Calculated properties

Crystal & Space group & Functional & Result \\
\hline
NpCoCsSe3 & No. 63 & r2SCAN+rVV10 & c-axis hole effective mass 2.1 mₑ; mh* along a 2.7 mₑ \\
Au4Cu5Ta & No. 123 & DFT-r2SCAN & absorption cross section per unit volume of a small sphere in water from 400 to 700 nm 19 μm²/μm³; absorption cross section per unit volume of a small sphere in water from 700 to 1350 nm 4.3 μm²/μm³ \\